[r²SCAN] Zr₂Si [I4/mcm, no. 140], V_Zr–V_Si complex (remark: not checked against measurements; its lowest form is 2 × Si vacancy plus Si on Zr's site; uses lower magnetic states in which it wasn't relaxed): migration volume (along c) = 4.1 Å³, Vineyard attempt frequency (along c) = 18 THz
[r²SCAN] Ni₂Si [Pnma, no. 62], interstitial nickel (remark: not checked against measurements; the path runs obliquely to this direction): migration volume (along a) = -0.4 Å³, Vineyard attempt frequency (along a) = 6.2 THz
[r²SCAN] ReAl₆ [Cmcm, no. 63], interstitial rhenium (remark: not checked against measurements; a lower path may exist): migration volume (along a) = -3.1 Å³, Vineyard attempt frequency (along a) = 0.88 THz, magnitude of the saddle's imaginary frequency (along a) = 1.0 THz
[r²SCAN] LuSi [Cmcm, no. 63], interstitial lutetium (remark: not checked against measurements; its lowest form is Lu on Si's site plus Si interstitial): migration volume (along c) = -6.5 Å³, Vineyard attempt frequency (along c) = 1.8 THz